DFT results

With HSE06@PBE, we obtain for K$_{2}$AgInF$_{6}$ (Fm$\bar{3}$m) a calculated lowest direct band-gap energy E$_{dir}$ of 3.398 eV.
With r²SCAN, we obtain for Pb2SO5 (C2/m) (-1% biaxial strain in the (001) plane) a strain-induced change in total energy of 1.300 meV per atom and a half-trace of the in-plane stress tensor (compression negative) of -1.069 GPa.
Calculations on Si3C5 (P-43m) (-0.75% biaxial strain in the (001) plane) with PBE+D3 yield a strain-induced change in total energy of 1.719 meV per atom and a half-trace of the in-plane stress tensor (compression negative) of -4.049 GPa.
Calculations on MgZnO2 (P-3m1) with r²SCAN yield an electron band mass of 0.34 m₀.
Calculations on WO$_{3}$ (Pm$\bar{3}$m) with PET-OMat-S (machine-learned potential) yield a wavenumber of the lowest-lying optical phonon at the Brillouin zone centre (negative if imaginary) of 86.79 cm-1.
Calculations on HfTiCu$_{2}$Ge$_{2}$ (Cmcm) with GGA-PBEsol yield a volume per atom of 15.0 Å^3/atom.
Calculations on TaSbO$_{5}$ (I4mm) with GGA-PBE (remark: without LO-TO splitting) yield a highest-frequency Γ mode without LO–TO splitting of 969 cm-1.
Calculations on ordered Zn$_{0.5}$Hg$_{0.5}$I$_{2}$ (P$\bar{4}$m2) with vdW-DF2 yield a calculated lowest direct band-gap energy E$_{dir}$ of 1.373 eV.
Calculations on HfSi$_{5}$C$_{6}$ (P3m1) with GGA-PBE yield an enthalpy of formation of -0.17 eV atom⁻¹.
With rigid-ion Morse (force field), we obtain for Mg$_{4}$SnSiO$_{8}$ (P3m1) (remark: without LO-TO splitting) a highest-frequency Γ mode without LO–TO splitting of 888 cm-1.
With GGA-PBE, we obtain for Rb2PbSnBr6 (P4/mmm) an electron band mass of 0.18 m₀.
Calculations on anti-K2NiF4-type Sr$_{4}$P$_{2}$O ((001) in-plane biaxial strain of +3%) with PET-OMAD-S (machine-learned potential) yield a strain-induced change in total energy of 16.31 meV per atom and a half-trace of the in-plane stress tensor (compression negative) of 3.191 GPa.
With r²SCAN, we obtain for Sr$_{2}$HfFeO$_{6}$ (Fm$\bar{3}$m) ((001) in-plane biaxial strain of -1.6%) a maximum site-projected spin moment of 1.741 μ_B and a half-trace of the in-plane stress tensor (compression negative) of -6.788 GPa.
Calculations on LaRu$_{3}$Pb$_{2}$ (P6/mmm) with GGA-PBE (remark: doubtful: it includes the strain energy of another functional's geometry) yield an enthalpy of formation of 0.23 eV atom⁻¹.
Calculations on ZrPtS$_{4}$ (P2/m) with LDA yield an electron band mass of 0.43 m₀.
Calculations on Al4Sb3As (P-43m) with GGA-PBEsol yield a direction-averaged hole mass m$_{h}$ (harmonic mean) of 0.160 m₀.
Calculations on HfTi$_{3}$Si$_{2}$Ge$_{2}$ (Pm) (+1% strain applied along the [100] axis) with GGA-PBE yield an electronic density of states near the Fermi level (within about 0.2 eV) of 0.298 states/eV per atom, a strain-induced change in total energy of 1.196 meV per atom and a uniaxial normal stress (compression negative) of 2.312 GPa.
Calculations on InB$_{3}$N$_{2}$P$_{2}$ (P3m1) with PBEsol+D3(BJ) yield an electronic density of states near the Fermi level (within about 0.2 eV) of 0.286 states/eV per atom.
With LDA, we obtain for TiMoS4 (P-6m2) (at 4 GPa) a DOS(E$_{F}$) of 0.303 states/eV per atom.
With r²SCAN, we obtain for SnGeTe2 (R-3m) (+2% uniaxial strain along [11-20], other dimensions held) (remark: doubtful: the gap is so narrow that the bands may be crossed or inverted) a calculated band gap of 0.13 eV.
With GGA-PBEsol, we obtain for ordered ZnS$_{0.5}$Se$_{0.5}$ (P3m1) an enthalpy of formation of -0.72 eV atom⁻¹.
Calculations on In$_{3}$AlP$_{2}$Sb$_{2}$ (Amm2) with GGA-PBE yield an enthalpy of formation of -0.16 eV atom⁻¹.
Calculations on Hf3SiO8 (P2/m) (at 3 GPa) with GGA-PBE yield an electron band mass of 0.62 m₀.
With PBEsol+D3(BJ), we obtain for H$_{12}$CuSnN$_{2}$O$_{6}$ (P$\bar{1}$) ((100) in-plane biaxial strain of +1.5%) a net magnetic moment μ of 0.05 μB/atom.